Calculated properties

Task: estimate the the study of doping limits (r2SCAN, against HSE06's band edges) result for pyrochlore cadmium pyroantimonate.
Answer: n-type doping limit below the CBM -1.58 eV and p-type doping limit relative to the valence band maximum 1.00 eV

Task: estimate the the study of doping limits (r2SCAN+rVV10, against HSE06's band edges) result for BiAl2Se4 in P4/nnc.
Answer: n-type doping limit below the CBM 0.48 eV